Computed values

Li2Sc3Pt3 (space group P63/mcm) / r²SCAN / magnetic moment 0.00 Bohr magnetons per atom
Ca2Fe2Ni15 (space group R-3m), (10-11) face / r²SCAN / electron work function 3.78 eV
alpha-nitrate of potash / G₀W₀@r²SCAN / calculated QP gap at the G0W0 level 7.62 eV
Rh3Pt (space group I4/mmm) / r²SCAN / average volume per atom 14.1 A^3/atom
K4Sn3Se8 (space group Ccce), neutral vacancy on the selenium sublattice (VSe), Se-rich conditions / r²SCAN+rVV10 / defect formation energy 1.37 eV
MnSn4 (space group I4/mmm) / r²SCAN / mass density 6.90 g/cc / decomposition energy (negative if stable) 70 meV atom⁻¹ / cohesive energy of the solid 3.21 eV/atom / total density of states (TDOS) at EF 0.39 per eV per atom
Ni3Ir2 (space group C2/m), (101) face / r²SCAN / electron work function 4.55 eV
Zn15RhO16 (space group Cm) / r²SCAN (remark: the magnetic order is undecided) / largest site-resolved magnetic moment 1.84 μB / Js 0.09 T / energy change from FM to the most stable non-FM ordering -1 meV per magnetic atom
olivine-type Mg2SiSe4 / HSE06 / calculated minimum direct band gap 3.07 eV / calculated fundamental gap including spin–orbit effects 3.06 eV
Cd5TeSe4 (space group R3m) / r²SCAN+rVV10 / K0 51 GPa
Sc5AsTe5 (space group Cm) / r²SCAN / average volume per atom 26.6 A^3/atom
NaCaBi2 (space group P4/mmm) / r²SCAN / mass density 6.84 g/cc / decomposition energy (negative if stable) 15 meV atom⁻¹ / cohesive energy of the solid 2.58 eV/atom / total density of states (TDOS) at EF 0.27 per eV per atom
Cd2Si(P2O7)2 (space group C2/c), polonium substituting for cadmium (PoCd) / the study of a defect in HSE06 (with r²SCAN's lattice and size correction) / donor ionisation energy EC − ED calculated with HSE06 2.73 eV / HSE06 defect acceptor level above the VBM 4.61 eV / depth of the deepest CTL from the closest band edge (HSE06 hybrid functional) 2.96 eV
Mg2CdO3 (space group P-3m1) / G0W0 with the Bethe-Salpeter equation (from r²SCAN) (remark: estimated for the indirect exciton, with the direct one at 4.10 eV) / calculated Eg^opt (G0W0+BSE) 3.98 eV
praseodymium dodecaboride (space group Fm-3m), (210) face / r²SCAN / E_surf 2.72 J m-2
Zr2NiGa8 (space group P4/mmm) / r²SCAN / magnetic moment 0.00 Bohr magnetons per atom
ruthenium monoboride (space group P-6m2), dilute P solute / r²SCAN / E_sol(P) -0.54 eV / enthalpy of solution of P at saturation 0.72 eV / ΔV per P atom 6.7 Å³
V6MnGa (space group Pm-3) / r²SCAN / lowest antisite pair formation energy 0.06 eV
ZnGa2GeN4 (space group I-42m), (110) surface / HSE06, as a correction to r²SCAN+rVV10 / ionization potential from the HSE06 hybrid functional 6.64 eV / EA (HSE06, most stable surface) 3.49 eV
Mg2Cd2TeSe3 (space group C2), Li on Mg's site / the study of a defect (r²SCAN+rVV10, against HSE06's band edges, with one trapped carrier's self-interaction removed) / defect formation energy at mid-gap under the most favorable growth conditions 0.34 eV
titanium diantimonide (space group I4/mcm), (312) face / r²SCAN / electron work function 4.54 eV
Nb8Ni2PdSb4 (space group I-42m), oxygen interstitial (O_i) / r²SCAN / binding energy Eb of one inserted O atom 1.70 eV / change in cell volume induced by one extra oxygen atom 11.9 Å³ / O-induced change in net cell magnetic moment (one atom added) 0.00 μB
MgZr3O (space group Cmcm), helium interstitial (He_i) / r²SCAN / binding energy Eb of one inserted He atom -2.22 eV / change in cell volume induced by one extra helium atom 6.0 Å³ / He-induced change in net cell magnetic moment (one atom added) 0.00 μB
MnAs2O6 (space group P-31m) / r²SCAN+rVV10 / K0 161 GPa